DFT results

Crystal	Symmetry	System	Functional	Remark	Energy of substitution [eV]
tetragonal barium zirconium oxide (BaZrO₃)	I4/mcm, no. 140	Bi at the Zr position, 1-in-8 replacement	HSE06	-	9.13
hexagonal niobium manganese sulfide Nb₃MnS₆	P6₃22, no. 182	Cu at the Mn position, 1-in-4 replacement	PET-OMat-S (machine-learned potential)	-	0.91
MgLaRhGe2	I-4m2	Ba substituting for La, 1 in 5	HSE06	-	1.92
hexagonal titanium germanide Ti₅Ge₃	P6₃/mcm, no. 193	Au at the Ti position (15-fold site), 1-in-20 replacement	vdW-DF-cx	doubtful: it includes the strain energy of another functional's geometry	1.32
zinc-blende SiGe	-	H at the Ge position, 1-in-27 replacement	r²SCAN	doubtful	2.95
Ca2IrRh3	R-3m	Mn substituting for Ir, 1 in 4	PET-OMat-S (machine-learned potential)	-	0.27
monoclinic gallium aluminum nitride Ga₄Al₃N₇	Cm, no. 8	B at the Ga position (site 4 of 4), 1-in-8 replacement	r²SCAN	-	0.43
Ti6CoIn2	P-62m	Sn substituting for In, 1 in 6	PET-MAD-S 1.6 (machine-learned potential)	-	-0.50
gamma-CuTi-type TiAg	-	Sc at the Ti position, 1-in-16 replacement	optB88-vdW	doubtful: it includes the strain energy of another functional's geometry	-0.02
cubic Ti-Pd-Sn compound Ti₆PdSn	Pm3̄, no. 200	W at the Ti position, 1-in-24 replacement	HSE06	doubtful: it includes the strain energy of another functional's geometry	0.60
orthorhombic lanthanum palladium germanide LaPd₂Ge	Pnma, no. 62	Cu at the Pd position, 1-in-16 replacement	r²SCAN	-	1.08
tetragonal dicobalt boride (Co₂B)	I4/mcm, no. 140	Be at the Co position, 1-in-16 replacement	SevenNet-l3i5 (machine-learned potential)	-	-0.07
hexagonal K₆InTe₄Cl	P6₃mc, no. 186	I at the Te position (4-fold site), 1-in-8 replacement	PBEsol	-	0.07
orthorhombic cesium carbide CsC	Pnma, no. 62	P at the C position (6-fold site), 1-in-16 replacement	r²SCAN	-	0.46
tetragonal V-Mo-Fe compound V₅MoFe₂	I4/mmm, no. 139	Cr at the Mo position, 1-in-4 replacement	PBEsol	-	-0.20
rhombohedral WTi₂Si₂C₅	R3m, no. 160	Ge at the C position (site 3 of 5), 1-in-20 replacement	rMS-RPBEl	doubtful: it includes the strain energy of another functional's geometry	3.25